DFT results

formula  symmetry  case  theory  median MFP of heat-carrying phonons [nm]  v_median of heat-carrying phonons [km s⁻¹]  median τph (heat carriers) [ps]
BiRb3O3  P213  at 300 K  DFT (r2SCAN)  17  1.3  9.9
TiCrAgS4  I212121  at 300 K  DFT (r2SCAN)  25  2.2  12
In4CdSb4Se  R3m  at 600 K  r2SCAN+rVV10  68  1.8  38
AsSBr  P21/c  at 600 K  r2SCAN+rVV10  4.7  1.4  3.2